First-principles data

Si, substitutional Tl (Tl_Si), M_tot = 1 μ_B at q = 0, M_tot = 0 μ_B at q = -1
functional: DD-r²SCAN
mass-weighted displacement ΔQ between the charge states (0/-1): 1.57 amu^½ Å
largest displacement of an atom between the charge states (0/-1): 0.09 Å

wurtzite GaN (P63mc), Sc on Ga's site next to a vacancy of N, net spin 0 μB at charge +1 and 1 μB at charge 0
functional: HSE06
mass-weighted displacement ΔQ between the charge states (+1/0): 2.32 amu^½ Å
largest displacement of an atom between the charge states (+1/0): 0.13 Å

InGaZnO4 (P2/m), Se on O's site, with its cations ordered, on the O site with 1 Ga + 3 In neighbours at a mean 2.15 Å, net spin 1 μB at charge +3 and 0 μB at charge +2, in a metastable form at charge +2
functional: HSE06
remark: it has rearranged away from the named sites; one charge is never the lowest (negative U); an unsure charge correction
mass-weighted displacement ΔQ between the charge states (+3/+2): 8.81 amu^½ Å
largest displacement of an atom between the charge states (+3/+2): 0.79 Å

monoclinic HfO2 (P2_1/c), Au substitutional on Hf (Au_Hf), M_tot = 1 μ_B at q = -2, M_tot = 0 μ_B at q = -3
functional: r2SCAN
remark: it has rearranged away from the named sites
mass-weighted displacement ΔQ between the charge states (-2/-3): 13.84 amu^½ Å
largest displacement of an atom between the charge states (-2/-3): 0.96 Å

quartz (SiO2) (P3_221), Mg-Sn pair (Mg_Si–Sn_Si), net magnetization 1 μB (q = -1), 0 μB (q = -2), metastable geometry for q = -2
functional: HSE06
mass-weighted displacement ΔQ between the charge states (-1/-2): 4.59 amu^½ Å
largest displacement of an atom between the charge states (-1/-2): 0.43 Å

4H-SiC, Ta substitutional on Si (Ta_Si), at the k site of Si, total magnetic moment 0 μ_B for q = +1 and 1 μ_B for q = 0
functional: HISS
mass-weighted displacement ΔQ between the charge states (+1/0): 1.50 amu^½ Å
largest displacement of an atom between the charge states (+1/0): 0.10 Å

beta-Si3N4 (P6_3/m), Re substitutional on Si (Re_Si), net magnetization 0 μB (q = -1), 1 μB (q = -2), metastable geometry for q = -2
functional: DD-r²SCAN
remark: one charge is never the lowest (negative U)
mass-weighted displacement ΔQ between the charge states (-1/-2): 3.49 amu^½ Å
largest displacement of an atom between the charge states (-1/-2): 0.23 Å

aluminum nitride (AlN), Ge substitutional on N (Ge_N), M_tot = 2 μ_B at q = +3, M_tot = 3 μ_B at q = +2
functional: HSE06
remark: one charge is never the lowest (negative U)
mass-weighted displacement ΔQ between the charge states (+3/+2): 5.73 amu^½ Å
largest displacement of an atom between the charge states (+3/+2): 0.61 Å

zinc-blende SiGe (F-43m), Hg substitutional on Si (Hg_Si), ordered compound, not a random alloy, M_tot(q = -1) = 1 μB, M_tot(q = -2) = 0 μB
functional: DD-r²SCAN
mass-weighted displacement ΔQ between the charge states (-1/-2): 1.98 amu^½ Å
largest displacement of an atom between the charge states (-1/-2): 0.08 Å